According to B3LYP-D4/C-PCM, the third transition state in the aqueous oxidation of the Si-H bond of SiH2(OH)-H by peracetic acid (3 further explicit waters, etchant at 1 mol/L, multistep oxidation; at this point: H-O forms, Si-H breaks, O-O breaks and 3 H transfers) has a length of the Si–H bond to the leaving group of 1.588 Å and a magnitude of the unstable-mode frequency of 620 1/cm.

According to B3LYP-D4/C-PCM, the first transition state in the aqueous cleavage of the Si-H bond of SiH2(SiH3)-H (a cluster model of silicon) by NH2O⁻ (3 further explicit waters, etchant at 1 mol/L, associative path; at this point: Si-O forms) has a length of the Si–H bond to the leaving group of 1.485 Å, a magnitude of the unstable-mode frequency of 51 1/cm, an interatomic distance r(Si-O) for the developing bond of 3.557 Å and an angle between the forming bond and the leaving-group bond of 62 degrees.

At the B3LYP-D4/C-PCM level, the intermediate in the aqueous oxidation of the Si-H bond of SiH(NH2)2-H (a cluster model of hydrogen-rich nitride or polysilazane) by peracetic acid (3 further explicit waters, etchant at 1 mol/L, multistep oxidation; at this point: adduct) shows a length of the Si–H bond to the leaving group of 1.486 Å, a silicon–oxygen distance in the new bond of 1.818 Å and a bond angle between the newly attached and departing groups of 83 degrees.

According to B3LYP-D4/C-PCM, the first transition state in the aqueous cleavage of the Si-H bond of SiF3-H by acid hydrolysis with H3O⁺ (3 further explicit waters, etchant at 1 mol/L, associative path; at this point: 2 Si-O bonds form and H transfer) has a length of the Si–H bond to the leaving group of 1.469 Å and a magnitude of the unstable-mode frequency of 100 1/cm.